Sr2LaAu2 [P4/mbm]; r2SCAN; colour parameter L*: 82; a* (CIELAB colour): -3; CIE 1976 b* coordinate: 4; C* (CIELAB color): 5
MgNbNiIr [F-43m]; r2SCAN; colour parameter L*: 76; a* (CIELAB colour): 2; CIE 1976 b* coordinate: -2; C* (CIELAB color): 3
FeCoRhGa [F-43m]; r2SCAN; colour parameter L*: 82; a* (CIELAB colour): -1; CIE 1976 b* coordinate: 6; C* (CIELAB color): 6
Ag3SiS4 [I-42m]; r2SCAN; colour parameter L*: 40; a* (CIELAB colour): -4; CIE 1976 b* coordinate: -12; C* (CIELAB color): 12
TiCo2Ga5 [I4/mmm]; r2SCAN; colour parameter L*: 79; a* (CIELAB colour): -2; CIE 1976 b* coordinate: 5; C* (CIELAB color): 5
LaZr4Se8 [R-3m]; r²SCAN+rVV10; colour parameter L*: 69; a* (CIELAB colour): -13; CIE 1976 b* coordinate: 12; C* (CIELAB color): 18
La3Pd2Sn4 [C2/m]; r2SCAN; colour parameter L*: 75; a* (CIELAB colour): -1; CIE 1976 b* coordinate: 2; C* (CIELAB color): 2
La2FePtN [P4/mmm]; r2SCAN; colour parameter L*: 73; a* (CIELAB colour): -1; CIE 1976 b* coordinate: 3; C* (CIELAB color): 4
HgInF [P4/nmm]; r2SCAN; colour parameter L*: 73; a* (CIELAB colour): 1; CIE 1976 b* coordinate: -9; C* (CIELAB color): 9
Cu2PSe4 [I-42m]; r2SCAN; colour parameter L*: 55; a* (CIELAB colour): 6; CIE 1976 b* coordinate: -1; C* (CIELAB color): 6
Ca2Cu2Ga [C2/c]; r2SCAN; colour parameter L*: 85; a* (CIELAB colour): -1; CIE 1976 b* coordinate: 4; C* (CIELAB color): 4
CaRu2Al9 [P6/mmm]; r2SCAN; colour parameter L*: 80; a* (CIELAB colour): -3; CIE 1976 b* coordinate: 0.00; C* (CIELAB color): 3